Computed values

DD-PBE0 on HSE06 geometries gives the Ba_Hf-V_O complex in monoclinic HfO2 (charge -1, spin 1/2, on the O site with 3 Hf at a mean 2.08 Å, about C1 symmetry, nucleus: O with 4 Hf at 2.17 to 2.27 Å, 2.19 Å from the atom with the most spin) a ¹⁷O isotropic hyperfine coupling constant of -26.2 MHz, a ¹⁷O anisotropic hfi parameter (A∥ − a)/2 of -6.15 MHz, an e²qQ/h for ¹⁷O of 0.48 MHz and a Voronoi atomic spin population ρ of 0.100 electrons.